1. exchange reaction IrCl3(g) + SiH(CH3)3(g) → IrHCl2(g) + SiCl(CH3)3(g): ωB97X-D3(BJ) r(Ir–H) for the bond formed in the first product 1.54 angstrom, Ir-H Mayer BO (bond formed, product 1) 0.98, first product's Hirshfeld charge on iridium 0.21 e, d(Si–Cl) of the new bond in the second product 2.08 angstrom, MBO of the newly formed Si–Cl bond in product 2 1.09, Si Hirshfeld charge (product 2) 0.39 e